Calculated properties

DFT-HSE06 run on diamond-cubic Ge (Fd-3m), Pt on Ge's site, at the measured lattice, charge -1, spin 1/2, about Cs symmetry, nucleus: Ge with 4 Ge at 2.44 to 2.46 Å, 3.87 Å from the atom with the most spin, mean of 2 alike (remark: sensitive to the k-mesh; rough, as it's sensitive to the k-mesh; the isotropic part lacks core polarization) finished: ⁷³Ge hyperfine principal value A_1 (ordered by increasing magnitude) = -11.9 MHz, ⁷³Ge A-tensor principal component (second largest in magnitude) = -12.1 MHz, principal component of A(⁷³Ge) with the largest absolute value = -15.4 MHz
DFT-HSE06 run on alpha-quartz GeO2 (P3121, #152), phosphorus-for-germanium substitution complexed with an yttrium-for-germanium substitution, charge +1, spin 1/2, about C1 symmetry, nucleus: Ge with 4 O at 1.71 to 1.77 Å, 4.04 Å from the atom with the most spin (remark: a lower, rearranged state exists; the isotropic part lacks core polarization) finished: ⁷³Ge hyperfine principal value A_1 (ordered by increasing magnitude) = 1.05 MHz, ⁷³Ge A-tensor principal component (second largest in magnitude) = 1.21 MHz, principal component of A(⁷³Ge) with the largest absolute value = 1.28 MHz
DFT-HSE06 run on zinc-blende SiGe (F-43m), interstitial Mn, an ordered alloy, charge +1, spin 2, about C3v symmetry, nucleus: Ge with 4 Si at 2.40 to 2.46 Å and 1 Mn at 2.81 Å, 2.81 Å from the atom with the most spin, mean of 3 alike (remark: the isotropic part lacks core polarization) finished: ⁷³Ge hyperfine principal value A_1 (ordered by increasing magnitude) = -1.83 MHz, ⁷³Ge A-tensor principal component (second largest in magnitude) = -2.12 MHz, principal component of A(⁷³Ge) with the largest absolute value = -3.93 MHz